Simulation summary

PET-OMat-S (machine-learned potential) run on Co-Cu compound CoCu (space group R-3m) finished: elastic modulus C44 = 57.96 GPa, Poisson's ratio from the Hill-averaged bulk and shear moduli = 0.317, polycrystalline longitudinal elastic wave velocity v_l = 5.404 km/s, shear sound speed (polycrystalline) = 2.795 km/s, Debye temperature Θ_D from the average sound velocity = 415.0 K
SevenNet-l3i5 (machine-learned potential) run on Gd8O8Se3S (space group P-3m1) finished: elastic modulus C44 = 55.92 GPa, highest Γ-point phonon frequency of the simulation cell = 468.3 1/cm, excess enthalpy over a mechanical mixture of P-3m1 Gd2O2Se and P-3m1 Gd2O2S = 3.321 meV atom⁻¹, Poisson's ratio from the Hill-averaged bulk and shear moduli = 0.293, polycrystalline longitudinal elastic wave velocity v_l = 4.713 km/s, shear sound speed (polycrystalline) = 2.552 km/s